| crystal | space group | case | method | A_iso(¹³C) [MHz] | ¹³C anisotropic hyperfine parameter b (A∥ = a + 2b) [MHz] | Voronoi atomic spin population ρ [electrons] |
|---|---|---|---|---|---|---|
| 4H-carborundum | P6_3mc, #186 | P–Be complex (P_C–Be_Si), 4H polytype, charge 0, spin 1/2, on the hexagonal site of Si and the quasi-cubic site of C, about C1 symmetry, nucleus: C with 1 Be at 1.81 Å and 3 Si at 1.85 to 1.86 Å, 2.95 Å from the atom with the most spin | PBEsol on HSE06 geometries | 8.54 | 6.63 | 0.065 |